Calculated properties

formula, system, theory, remark, E_b of the pristine domain wall (same wall area) [eV]
vacancy of O at the 180° domain wall on (11-20) in R3c LiNbO3, "Y-wall, charge state +2, defect site (0.625, 0.875, 0.25) in rhombohedral coordinates of the non-polar reference structure, 82 Å² wall area per defect", PBEsol on r2SCAN+rVV10 geometries, not checked against measurements, 0.172
polar orthorhombic Pca2₁ HfO2 with an O vacancy at the 180° domain wall on (110), "with the tetragonal pattern reversed and the polar layers in register, charge +2, defect at (0.25, 0.75, 0.25) of the non-polar parent's cell, 3-fold O site, one defect per 73 Å² of wall, wall moving with oxygen crossing the cation plane", LDA on r2SCAN+rVV10 geometries, not checked against measurements; depends on the cell's width, 0.271
180° domain wall on (100) in ferroelectric orthorhombic Pca2_1 HfO2 with Si substituted for Hf at the wall, "tetragonal mode preserved across the wall, polar layers in registry, charge state 0, defect at (0, 0, 0) in the nonpolar parent cell, one defect per 51 Å² of wall, wall motion with O remaining inside its cation tetrahedron", HSE06 on r2SCAN+rVV10 geometries, not checked against measurements; depends on the cell's width, 0.337
180° domain wall on (100) in ferroelectric orthorhombic Pca2_1 Hf0.5Zr0.5O2 with Al substituted for Hf at the wall, "with the tetragonal pattern reversed and the polar layers in register, cations ordered in planes that alternate along c, charge -1, defect at (0, 0, 0) of the non-polar parent's cell, one defect per 51 Å² of wall, wall moving with oxygen crossing the cation plane", PBEsol on r2SCAN+rVV10 geometries, not checked against measurements, 0.116
Sn substituting for Al at the 180° domain wall on (10-10) in wurtzite AlN, "zigzag IDB*, defect charge +1 e, 1 defect/93 Å² of domain wall, wall constrained to stay flat while moving", HSE06 on r2SCAN+rVV10 geometries, not checked against measurements, 3.071
Hf substituting for Al at the 180° domain wall on (21-30) in wurtzite AlN, "IDB* with kinks 2.5 u.c. apart, migration step = shift of the existing kinks, q = +1, A_wall = 82 Å² per defect", HSE06 on r2SCAN+rVV10 geometries, not checked against measurements, 1.011
Sc in place of Ga paired with O in place of N at the 180° domain wall on (10-10) in wurtzite GaN, "the zigzag inversion boundary IDB*, charge +1, defect at (0.333, 0.667, 0) and (-0.333, 0.333, 0) of the non-polar parent's cell, one defect per 99 Å² of wall, wall moving held flat", r2SCAN on r2SCAN+rVV10 geometries, not checked against measurements, 3.418
N in place of O at the 180° domain wall on (100) in polar orthorhombic (Pca21) HfO2, "with the tetragonal pattern kept and the polar layers in register, charge -1, defect at (0.25, 0.75, 0.25) of the non-polar parent's cell, 3-fold O site, one defect per 51 Å² of wall, wall moving with oxygen staying in its cation tetrahedron", PBEsol on r2SCAN+rVV10 geometries, not checked against measurements; depends on the cell's width, 0.321
Y in place of Hf paired with a vacancy of O at the 180° domain wall on (100) in polar orthorhombic (Pca21) HfO2, "with the tetragonal pattern reversed and the polar layers in register, charge +1, defect at (0, 0, 0) and (-0.25, -0.25, 0.25) of the non-polar parent's cell, 3-fold O site, one defect per 51 Å² of wall, wall moving with oxygen crossing the cation plane", LDA on r2SCAN+rVV10 geometries, not checked against measurements, 0.124
Sr substituting for Al at the 180° domain wall on (10-10) in wurtzite AlN, "zigzag IDB*, defect charge -1 e, 1 defect/93 Å² of domain wall, wall constrained to stay flat while moving", r2SCAN on r2SCAN+rVV10 geometries, not checked against measurements, 3.110
Nb_Ti at the 180° (100) domain wall in tetragonal PbTiO3, "pseudomorphic to SrTiO3, q = +1, defect coordinates (0.5, 0.5, 0.5) referred to the non-polar parent structure, defect coverage of one per 65 Å² of wall, planar wall displacement", HSE06 on r2SCAN+rVV10 geometries, not checked against measurements; may not be converged with the cell's length, 0.402
180° domain wall on (010) in ferroelectric orthorhombic Pca2_1 Hf0.5Zr0.5O2 with Sr substituted for Hf at the wall, "tetragonal pattern preserved, polar layers aligned, layered cation ordering alternating along c, charge state -2, defect at (0, 0, 0) in the nonpolar parent cell, one defect per 53 Å² of wall area, wall motion with O remaining inside its cation tetrahedron", LDA on r2SCAN+rVV10 geometries, not checked against measurements, 0.080
La_Hf–V_O complex at the 180° (110) domain wall in orthorhombic Pca2_1 HfO2, "with the tetragonal pattern reversed and the polar layers in register, charge +1, defect at (0, 0, 0) and (0.25, -0.25, 0.25) of the non-polar parent's cell, 3-fold O site, one defect per 73 Å² of wall, wall moving with oxygen crossing the cation plane", r2SCAN+rVV10, not checked against measurements; depends on the cell's width, 0.264
V_N at a (21-30) 180° domain wall in wurtzite AlN, "IDB* with kinks 2.5 u.c. apart, migration step = shift of the existing kinks, q = +3, A_wall = 82 Å² per defect", r2SCAN on r2SCAN+rVV10 geometries, not checked against measurements, 1.027
O in place of N at the 180° domain wall on (10-10) in wurtzite AlN, "the zigzag inversion boundary IDB*, at +4% biaxial strain across the polar axis, charge +1, one defect per 94 Å² of wall, wall moving held flat", HSE06 on r2SCAN+rVV10 geometries, not checked against measurements, 1.975
interstitial O at the 180° domain wall on (010) in polar orthorhombic (Pca21) Hf0.5Zr0.5O2, "Pbca-like wall with tetragonal mode reversed and polar layers in registry, layered cation order along c, q = -2, defect at (0.5, 0, 1) in the nonpolar parent cell, one defect per 53 Å² of wall, wall motion with O passing through the cation plane", r2SCAN on r2SCAN+rVV10 geometries, not checked against measurements, 0.774
La_Hf–V_O complex at the 180° (100) domain wall in orthorhombic Pca2_1 Hf0.5Zr0.5O2, "unchanged tetragonal pattern, no offset of the polar layers, alternating (001) cation layers, defect complex of charge +1 at (0, 0, 0) and (0.25, -0.25, 0.25) in the nonpolar parent's unit cell, 3-coordinated O site, one complex per 51 Å² of domain wall, wall propagating by O shifts within the same cation tetrahedron", r2SCAN+rVV10, not checked against measurements; depends on the cell's width, 0.281
N in place of O at the 180° domain wall on (010) in polar orthorhombic (Pca21) Hf0.5Zr0.5O2, "with the tetragonal pattern reversed and the polar layers in register, which is locally Pbca, cations ordered in planes that alternate along c, at +1% biaxial strain across the polar axis, charge -1, defect at (0.25, 0.75, 0.25) of the non-polar parent's cell, 3-fold O site, one defect per 53 Å² of wall, wall moving with oxygen crossing the cation plane", LDA on r2SCAN+rVV10 geometries, not checked against measurements, 0.783
H⁺ bound to O at the 180° (010) domain wall in orthorhombic Pca2_1 Hf0.5Zr0.5O2, "wall propagation by O passage through the cation plane, tetragonal mode flipped with zero polar-layer shift (local Pbca stacking), (001)-layered cations, defect charge +1, 3-fold O site at (0.25, 0.75, 0.25) of the nonpolar prototype cell, areal defect density 1/(53 Å²)", r2SCAN on r2SCAN+rVV10 geometries, not checked against measurements, 0.774
Y_Hf–V_O complex at the 180° (100) domain wall in orthorhombic Pca2_1 Hf0.5Zr0.5O2, "unchanged tetragonal pattern, no offset of the polar layers, alternating (001) cation layers, defect complex of charge +1 at (0, 0, 0) and (0.25, -0.25, 0.25) in the nonpolar parent's unit cell, 3-coordinated O site, one complex per 51 Å² of domain wall, wall propagating by O shifts within the same cation tetrahedron", r2SCAN on r2SCAN+rVV10 geometries, not checked against measurements; depends on the cell's width, 0.292
180° domain wall on (010) in ferroelectric orthorhombic Pca2_1 HfO2 with W substituted for Hf at the wall, "sign-flipped tetragonal distortion, zero polar-layer shift, Pbca-like at the wall, q = +2, defect at x = 0, y = 0, z = 0 of the nonpolar parent cell, areal density 1/(53 Å²) on the wall, wall migration with oxygen passing through the plane of cations", LDA on r2SCAN+rVV10 geometries, not checked against measurements, 0.840
Sc_Al–V_N pair at the 180° (10-10) DW in wurtzite-phase AlN, "zigzag-type IDB*, q = +1, defect coordinates (0.333, 0.667, 0) and (-0.333, 0.333, 0) referred to the non-polar parent structure, defect coverage of one per 93 Å² of wall, planar wall displacement", HSE06 on r2SCAN+rVV10 geometries, not checked against measurements, 3.071
Al in place of Hf paired with a vacancy of O at the 180° domain wall on (100) in polar orthorhombic (Pca21) HfO2, "with the tetragonal pattern kept and the polar layers in register, charge +1, defect at (0, 0, 0) and (0.25, -0.25, 0.25) of the non-polar parent's cell, 3-fold O site, one defect per 51 Å² of wall, wall moving with oxygen staying in its cation tetrahedron", r2SCAN+rVV10, not checked against measurements; depends on the cell's width, 0.308
Hf substituting for Ga at the 180° domain wall on (10-10) in wurtzite GaN, "zigzag IDB*, defect charge +1 e, 1 defect/99 Å² of domain wall, wall constrained to stay flat while moving", PBEsol on r2SCAN+rVV10 geometries, not checked against measurements, 3.305